Within DFT-r2SCAN, LiMnP2 (P63/mmc) (gap: G0W0, wavelength: 1064, thickness: 500) is found to have a calculated Kane energy at the minimum direct band gap of 0.43 eV. YOBr3 (P21) was studied in r2SCAN+rVV10, where its calculated Kane energy at the minimum direct band gap equals 0.01 eV. Within DFT-r2SCAN, InNbO3 (I4_1md, no. 109) is found to have a calculated Kane energy at the minimum direct band gap of 0.83 eV. Within r2SCAN+rVV10, CsMg2BiH2 (P-3m1, no. 164) is found to have a calculated Kane energy at the minimum direct band gap of 12.20 eV and a calculated absorption onset offset E_onset − Eg of 0.15 eV. Within r2SCAN+D3, CaAlSiH (P-3m1, no. 164) is found to have a calculated Kane energy at the minimum direct band gap of 1.90 eV. Within DFT-r2SCAN, elpasolite Cs2KLuF6 (gap: HSE06, wavelength: 589, thickness: 500) is found to have a calculated Kane energy at the minimum direct band gap of 0.75 eV. Cd2SeI2 (R-3m) was studied in r2SCAN+rVV10, where its calculated Kane energy at the minimum direct band gap equals 0.14 eV and its calculated absorption onset offset E_onset − Eg equals 0.39 eV. Within DFT-r2SCAN, MgCl2 (P-31m, no. 162) (gap: HSE06, wavelength: 589, thickness: 500) is found to have a calculated Kane energy at the minimum direct band gap of 1.90 eV. CsBr4Cl (P2_1/m, no. 11) was studied in r2SCAN+rVV10, where its calculated Kane energy at the minimum direct band gap equals 0.05 eV. rhombohedral ZnIn2S4 (R3m, no. 160) was studied in r2SCAN+rVV10, where its calculated Kane energy at the minimum direct band gap equals 0.83 eV and its calculated absorption onset offset E_onset − Eg equals 0.66 eV. BiSCl (Pnma, no. 62) was studied in r2SCAN+rVV10, where its calculated Kane energy at the minimum direct band gap equals 0.00 eV and its calculated absorption onset offset E_onset − Eg equals 0.25 eV. chalcopyrite ZnSiSb2 was studied in DFT-r2SCAN, where its calculated Kane energy at the minimum direct band gap equals 5.45 eV and its calculated absorption onset offset E_onset − Eg equals 0.29 eV. Within r2SCAN+rVV10, K3Au3Sb2 (R-3m, no. 166) is found to have a calculated Kane energy at the minimum direct band gap of 4.79 eV and a calculated absorption onset offset E_onset − Eg of 0.02 eV. Within DFT-r2SCAN, LuAl3O6 (R3, no. 146) is found to have a calculated Kane energy at the minimum direct band gap of 2.74 eV. LaZnSbO (P4/nmm, no. 129) was studied in r2SCAN+rVV10, where its calculated Kane energy at the minimum direct band gap equals 0.00 eV. Within DFT-r2SCAN, Rb6Na2Sb2S9 (P-3m1, no. 164) is found to have a calculated Kane energy at the minimum direct band gap of 0.08 eV. Within r2SCAN+rVV10, CsGeBr3 (Amm2, no. 38) is found to have a calculated Kane energy at the minimum direct band gap of 4.39 eV and a calculated absorption onset offset E_onset − Eg of 0.13 eV. ICl (P21/c) was studied in r2SCAN+rVV10, where its calculated Kane energy at the minimum direct band gap equals 0.03 eV. Within r2SCAN+D4, Al2Ti3S6Cl6 (P-31m) is found to have a calculated Kane energy at the minimum direct band gap of 2.03 eV. Within r2SCAN+D4, Si2OCl2 (C2/m, no. 12) is found to have a calculated Kane energy at the minimum direct band gap of 1.44 eV. NaSnI3 (R3c) was studied in r2SCAN+rVV10, where its calculated Kane energy at the minimum direct band gap equals 3.38 eV. Within DFT-r2SCAN, double perovskite LiSr2ReO6 (Fm-3m, no. 225) is found to have a calculated Kane energy at the minimum direct band gap of 0.00 eV. Within r2SCAN+rVV10, double perovskite Cs2NaScCl6 (Fm-3m) is found to have a calculated Kane energy at the minimum direct band gap of 0.00 eV. SnF3 (Fm-3m, no. 225) was studied in DFT-r2SCAN, where its calculated Kane energy at the minimum direct band gap equals 3.82 eV. Within r2SCAN+rVV10, MgCd4Se5 (I-4, no. 82) is found to have a calculated Kane energy at the minimum direct band gap of 10.06 eV and a calculated absorption onset offset E_onset − Eg of 0.04 eV. KHg2InO4 (C2/m) (gap: HSE06, wavelength: 589, thickness: 500) was studied in DFT-r2SCAN, where its calculated Kane energy at the minimum direct band gap equals 0.00 eV. Within DFT-r2SCAN, RbTeO2F (P21/m) is found to have a calculated Kane energy at the minimum direct band gap of 0.71 eV. Si4OCl4 (Amm2) was studied in r2SCAN+D4, where its calculated Kane energy at the minimum direct band gap equals 0.00 eV. Li4CdN2 (R3m, no. 160) was studied in r2SCAN+rVV10, where its calculated Kane energy at the minimum direct band gap equals 1.35 eV and its calculated absorption onset offset E_onset − Eg equals 0.11 eV. Within r2SCAN+rVV10, Ca(N3)2 (Fddd, no. 70) is found to have a calculated Kane energy at the minimum direct band gap of 0.01 eV. Within r2SCAN+rVV10, InGaAl2Sb4 (R3m, no. 160) is found to have a calculated Kane energy at the minimum direct band gap of 2.75 eV and a calculated absorption onset offset E_onset − Eg of 0.63 eV. Within r2SCAN+rVV10, Ba2GaSbS5 (Pnma, no. 62) is found to have a calculated Kane energy at the minimum direct band gap of 1.42 eV.